Ca₂MnF₆ (P3̄m1) was studied in r2SCAN+U, Reuss's bound at 300 K, where its Reuss-averaged bulk modulus at 300 K from r2SCAN with a Hubbard U correction equals 87.5 GPa.